## Fe7CoB16 [Pm]
DFT-r2SCAN results
formation energy: -0.12 eV/atom

## Be4P2S [P42/nmc], (201) surface
r2SCAN+rVV10 results
surface formation energy: 0.97 J/m²

## SrW5Ge3 [P-1]
DFT-r2SCAN results
ρ_calc: 11.78 g/cc
formation energy with respect to competing phases: 88 meV/atom
E_coh: 6.02 eV/atom
DOS at the Fermi level: 0.37 per eV per atom

## BeScCF [P63mc, no. 186]
DFT-r2SCAN results
cell volume per atom: 10.6 Å3/atom

## NaGa4SnSb3 (sodium gallium tin antimonide) [P-43m, no. 215]
r2SCAN+rVV10 results
incompressibility: 49 GPa

## MgGeO2(OH)2 [P21]
r2SCAN+rVV10 results
ρ_calc: 4.36 g/cc
formation energy with respect to competing phases: 18 meV/atom
E_coh: 4.64 eV/atom

## CuOHBr [P21/c, no. 14]
r2SCAN+rVV10 results
largest site-resolved magnetic moment: 0.60 μB
magnetisation μ0M: 0.00 T
energy change from FM to the most stable non-FM ordering: -3 meV per magnetic atom

## InTiO3 [P-31m]
r2SCAN+U results
net magnetization: 0.00 μB/atom

## CaMn2F6 [P-3m1]
r2SCAN+U results
cell volume per atom: 12.2 Å3/atom

## Mn2VTe5 (manganese vanadium telluride) [C2/m, no. 12]
r2SCAN+rVV10 results
formation energy: -0.48 eV/atom

## schafarzikite-type CoSb2O4
DFT-HSE06 results
net magnetization: 0.43 μB/atom

## As2Se3 [C2/m, no. 12]
DFT-r2SCAN results
incompressibility: 19 GPa
expt.: As2Se3 (amorphous): bulk modulus 14 GPa

## BiInS2 [P21/m], (100) surface
r2SCAN+rVV10 results
surface formation energy: 0.38 J/m²

## Gd2Mg2O5 (gadolinium magnesium oxide) [P-1, no. 2]
DFT-r2SCAN results
formation energy: -3.28 eV/atom

## SiAs2S5 [P-421m]
r2SCAN+rVV10 results
cell volume per atom: 26.9 Å3/atom

## BaY2O4 (barium yttrium oxide) [Fd-3m, no. 227]
DFT-r2SCAN results
cell volume per atom: 17.6 Å3/atom